{"formula": "monoclinic InB5As6", "sg": "Cm", "xc": "GFN1-xTB (tight binding)", "volume [Å³/atom]": 14.9}
{"formula": "rhombohedral PbSnSSe", "sg": "R3m", "xc": "DFT (PBEsol)", "bulk modulus [GPa]": 57}